HSE06 predicts that Cu2HfP2 in P-3m1 has a density of states within about 0.4 eV of the Fermi level of 0.086 states/eV per atom. HSE06 predicts that P substituting for N (site 5 of 5) in Hf6Zr2CN7 in Pmmm (1 in 14) has a density of states within about 0.4 eV of the Fermi level of 0.240 states/eV per atom. PBEsol predicts that Ba3Hf3As5P in Cm has a density of states within about 0.4 eV of the Fermi level of 0.219 states/eV per atom, a shear modulus (Hill average) of 40.79 GPa, a Young's modulus (Hill average) of 102.8 GPa, a highest zone-centre vibration of the computed cell of 264.6 cm⁻¹, an energy of mixing from BaHfAs2 and BaHfP2 in the R-3m structure of 1.280 meV/atom and a Poisson's ratio (Hill average) of 0.260. HSE06 predicts that a neutral Sn vacancy defect (8-fold site) in La2Pt4AuSn3 in P-4m2 (calculated in a cell of 30 atoms) has a density of states within about 0.4 eV of the Fermi level of 0.454 states/eV per atom. HSE06 predicts that ScMnFe2C in P4/mmm has a density of states within about 0.4 eV of the Fermi level of 0.345 states/eV per atom, a spin polarisation near the Fermi level of -13.00 % and a largest spin moment on one atom of 3.109 μB. r2SCAN gives neutral interstitial O in NaBaNb2O6 in Cmmm (calculated in a cell of 30 atoms) a density of states within about 0.4 eV of the Fermi level of 0.114 states/eV per atom. r2SCAN predicts that Mg2ZrRh in F-43m has a density of states within about 0.4 eV of the Fermi level of 0.833 states/eV per atom. HSE06 gives MgY2S3 in P-3m1 (remark: doubtful) a density of states within about 0.4 eV of the Fermi level of 0.211 states/eV per atom. HSE03 gives Pt substituting for Rh in NbRh in P4/mmm (1 in 16) a density of states within about 0.4 eV of the Fermi level of 0.740 states/eV per atom. AM05 predicts that a substitutional Hf impurity at the Ta site in A15 Ta3Au (on 1 of 24 sublattice sites) (remark: doubtful: the average over energy may be far from the value at the Fermi level itself, and can even change the other way) has a density of states within about 0.4 eV of the Fermi level of 1.094 states/eV per atom. LAK predicts that a neutral Ga antisite on the Mg site (site 4 of 5) in Mg14GaSn in P4/mmm (calculated in a cell of 32 atoms) has a density of states within about 0.4 eV of the Fermi level of 0.384 states/eV per atom. r2SCAN predicts that a substitutional Sb impurity at the Co site in fluorite-type CoSi2 (on 1 of 8 sublattice sites) has a density of states within about 0.4 eV of the Fermi level of 0.206 states/eV per atom. OFR2 predicts that a substitutional Fe impurity at the Pd site (site 2 of 2) in D022 VPd3 in I4/mmm (on 1 of 24 sublattice sites) (remark: doubtful: the cells may be in different spin or electronic states, so their differences needn't come from the stated change) has a density of states within about 0.4 eV of the Fermi level of 0.870 states/eV per atom, a spin polarisation near the Fermi level of -12.48 %, a net spin moment of the cell of 1.989 μB and a largest spin moment on one atom of 2.953 μB. AM05 gives Ta substituting for Al (site 2 of 3) in FeAl6 in Cmcm (1 in 24) a density of states within about 0.4 eV of the Fermi level of 0.364 states/eV per atom. mBEEF gives a neutral Pd antisite on the Au site in La5Pd2Au in I4/mcm (calculated in a cell of 32 atoms) a density of states within about 0.4 eV of the Fermi level of 1.063 states/eV per atom. r2SCAN predicts that a substitutional Nb impurity at the Ti site (site 1 of 5) in TiAl in P3m1 (on 1 of 20 sublattice sites) has a density of states within about 0.4 eV of the Fermi level of 0.818 states/eV per atom.